DFT results

[SCAN] monoclinic SnK2Cl6 (remark: doubtful: it includes the strain energy of another functional's geometry): energy of formation = -1.71 eV per atom [lab value: SnK2Cl6 (Fm-3m): formation enthalpy = -1518 kJ/mol (single crystal, 298 K)]
[PBEsol] NiS in P63/mmc, on the lattice of CuS: mean distance to the nearest neighbour = 2.188 Å, mean distance from the Ni site to its first shell of neighbours = 2.238 Å